First-principles data

At the HSE06 level, a (11-20)-oriented surface of thallium nickel gallium fluoride (TlNiGaF6) in P312 (10.4 Å film) shows a theoretical band gap of 5.38 eV.